crystal; case; theory; remark; result
amorphous Ga2O3; "Ga atom (bonded to 4 O; 3.93 Å from the defect) at an O vacancy (charge 0; the missing O was bonded to 3 Ga; nearest metals Ga at 1.4 Å, Ga at 1.6 Å, Ga at 2.3 Å, Ga at 3.1 Å and Ga at 3.6 Å)"; LAK on r2SCAN geometries; "such values missed their lab check; a learned potential made the glass; the sign means little, as η is near 1"; ⁷¹Ga quadrupolar coupling constant C_Q -25.3 MHz
amorphous Ga-Zn oxide (Ga:Zn = 2:1); "Ga atom (bonded to 4 O; 3.15 Å from the defect) at an O vacancy holding one H (charge -1; as H on metal; the missing O was bonded to 2 Ga and 1 Zn; nearest metals Ga at 1.7 Å, Zn at 2.0 Å, Ga at 2.5 Å, Zn at 3.0 Å and Ga at 3.1 Å)"; r²SCAN; "such values missed their lab check; a learned potential made the glass; metals trap two of the electrons"; "⁷¹Ga quadrupolar coupling constant C_Q -15.2 MHz; EFG asymmetry parameter η 0.60"
amorphous Ga-Zn oxide (Ga:Zn = 1:1); "Ga atom (bonded to 4 O; 3.65 Å from the defect) at an O vacancy holding one H (charge +1; as H on metal; the missing O was bonded to 1 Ga and 3 Zn; nearest metals Zn at 2.0 Å, Zn at 2.0 Å, Ga at 2.1 Å, Zn at 2.1 Å and Ga at 3.2 Å)"; LAK on r2SCAN geometries; "such values missed their lab check; a learned potential made the glass"; ⁷¹Ga quadrupolar coupling constant C_Q 22.4 MHz
amorphous indium gallium zinc oxide with an atomic ratio of In:Ga:Zn = 1:4:1; "Ga atom (bonded to 5 O; 3.87 Å from the defect) at interstitial H (charge -1; as a hydroxyl; nearest metals Ga at 2.4 Å, Zn at 2.5 Å, Ga at 2.8 Å, In at 2.8 Å and Zn at 3.0 Å)"; LAK on r2SCAN geometries; "such values missed their lab check; a learned potential made the glass; metals trap two of the electrons, and in HSE06 such forms are almost never as stable as charge +1"; ⁷¹Ga quadrupolar coupling constant C_Q -7.5 MHz
non-crystalline In-Ga oxide of metal composition In:Ga = 1:2; "Ga atom (bonded to 6 O; 2.57 Å from the defect) at interstitial H (charge -1; as a hydroxyl; nearest metals Ga at 2.5 Å, Ga at 2.6 Å, In at 2.9 Å, In at 3.1 Å and Ga at 3.3 Å)"; LAK on r2SCAN geometries; "such values missed their lab check; a learned potential made the glass; it may ionize in a larger cell; metals trap two of the electrons, and in HSE06 such forms are almost never as stable as charge +1"; ⁷¹Ga quadrupolar coupling constant C_Q -12.0 MHz
amorphous indium gallium zinc oxide with an atomic ratio of In:Ga:Zn = 2:3:1; Ga atom (bonded to 5 O at 1.89 to 1.99 Å), defect-free, melt-quenched sample 3; r²SCAN; "such values missed their lab check; a learned potential made the glass"; "⁷¹Ga quadrupolar coupling constant C_Q 22.8 MHz; EFG asymmetry parameter η 0.83"
amorphous Ga-Zn oxide (Ga:Zn = 5:1); Ga atom (bonded to 5 O at 1.87 to 1.99 Å), defect-free, quenched sample 5; HSE06 on r2SCAN geometries; "such values missed their lab check; a learned potential made the glass"; ⁷¹Ga quadrupolar coupling constant C_Q 22.8 MHz
non-crystalline In-Ga oxide of metal composition In:Ga = 1:1; "Ga atom (bonded to 4 O; 3.06 Å from the defect) at interstitial H (charge -1; as a hydroxyl; nearest metals Ga at 2.6 Å, In at 2.7 Å, In at 2.9 Å, In at 2.9 Å and Ga at 2.9 Å)"; r²SCAN; "such values missed their lab check; a learned potential made the glass; metals trap two of the electrons, and in HSE06 such forms are almost never as stable as charge +1"; "⁷¹Ga quadrupolar coupling constant C_Q -31.2 MHz; EFG asymmetry parameter η 0.05"
non-crystalline In-Ga oxide of metal composition In:Ga = 1:5; "Ga atom (bonded to 6 O; 3.74 Å from the defect) at an O vacancy holding one H (charge -1; as H on metal; the missing O was bonded to 1 In and 2 Ga; nearest metals Ga at 1.6 Å, Ga at 2.0 Å, In at 2.2 Å, Ga at 3.3 Å and Ga at 3.3 Å)"; HSE06 on r2SCAN geometries; "such values missed their lab check; a learned potential made the glass; metals trap two of the electrons, and in HSE06 such forms are almost never as stable as charge +1"; ⁷¹Ga quadrupolar coupling constant C_Q 7.9 MHz